DFT results

wurtzite gallium mononitride, neutral gallium vacancy defect, 36-atom host supercell
functional: WC
net spin magnetisation per cell: 3 μB
largest atomic spin magnetic moment: 0.244 μB

hexagonal tungsten(IV) sulfide (P6<sub>3</sub>/mmc), free-standing 2D crystal, 1L
functional: GLLB-SC
electron effective mass m*: 0.31 mₑ